We ran GGA-PBE on the (001) surface plane of anatase-type ZrO2 (5.4 Å film) and found that its average nearest-neighbor distance is 2.084 Å, its slab thickness d between the centres of the outermost atoms is 3.732 Å and its shortest interatomic distance d_min is 2.079 Å.